{"formula": "Y adatom on a free-standing 1T-HfSe₂ monolayer with a nearest-neighbour Se divacancy across the layer, one vacancy in the top and one in the bottom face", "case": "at the transition state for passing through", "xc": "r²SCAN+rVV10", "remark": "the spin state depends on the k-mesh", "Hirshfeld magnetic moment of Y [Bohr magnetons]": 0.28, "M_tot [Bohr magnetons]": 1}